First-principles data

Within PET-OMat-S (machine-learned potential), Pb3ZnSTe3 [Amm2] is found to have a frequency of the lowest Γ-point optical mode (negative values denote imaginary frequencies) of 28.97 cm^-1. TiRu6Si5 [Cmmm] was studied in PET-OMat-S (machine-learned potential), where its frequency of the lowest Γ-point optical mode (negative values denote imaginary frequencies) equals 77.21 cm^-1.